Simulation summary

Crystal, System, Functional, Remark, "Activation energy of permeability (peak of the lowest-barrier path across the glass, gas-phase reference) [eV]", "Diffusion energy barrier ΔE_diff (top of the easiest pathway through the glass, with the lowest-energy site as zero) [eV]"
bond-switching model of amorphous SiO2 at normal density, "one CH4 molecule, single-cell bottleneck in a ring containing 7 silicon and 7 oxygen atoms, center-to-nearest-atom distance 2.22 Å in the pristine glass, closest approach 2.11 Å between H and O", rev-vdW-DF2 on r²SCAN+rVV10 geometries, not checked against measurements; the glass is a bond-switching model, 1.85, 2.17